First-principles data

Task: estimate the harmonic transition-state theory on r2SCAN+rVV10//rev-vdW-DF2 result for the reaction Rh(C2H4)2(acac)* → Rh(CH3C(O)CHC(CH2)O)(C2H4)2* + H* on Rh(111) precovered with 15.9 Zn per nm² (1.57 nm² cell, acac: acetylacetonate) (remark: the same calculation in rev-vdW-DF2 missed its lab check on clean surfaces' barriers; the slab's lower magnetic state isn't used; may be too fast, as any rise to the separated fragments isn't counted).
Answer: log10 of the forward rate constant in s⁻¹ at 200 °C -0.1, log10 of the forward rate constant in s⁻¹ at 300 °C 2.0, log10 of the forward rate constant in s⁻¹ at 400 °C 3.5 and log₁₀ of the surface reaction probability per collision from the gas phase at 300 °C -7.6

Task: estimate the harmonic transition-state theory on optB88-vdW//rev-vdW-DF2 result for the loss of one H atom from adsorbed SiH(CH3)3 to the Mo(110) surface, leaving Si(CH3)3* and H*, at a CH3 precoverage of 7.1 per nm² (supercell area of 1.12 nm²) (remark: the same calculation in rev-vdW-DF2 missed its lab check on clean surfaces' barriers; may be too fast, as any rise to the separated fragments isn't counted).
Answer: log10 of the forward rate constant in s⁻¹ at 200 °C 4.7, log10 of the forward rate constant in s⁻¹ at 300 °C 5.8 and log10 of the forward rate constant in s⁻¹ at 400 °C 6.5

Q: What does harmonic transition-state theory on RPBE//rev-vdW-DF2 give for the reaction Ir(hfac)(CO)2* + O* → Ir(hfac)(CO)* + CO2* on Ir(211) (hfac: hexafluoroacetylacetonate) (remark: only an estimate, as no saddle converged)?
A: The lg(kf/s⁻¹) at 200 °C, site-normalised, unit coverages is -7.1, the lg(kf/s⁻¹) at 300 °C, site-normalised, unit coverages is -3.5, the lg(kf/s⁻¹) at 400 °C, site-normalised, unit coverages is -1.1 and the log10(k_rev/s⁻¹) at 300 °C, per site at unit coverages is 1.3.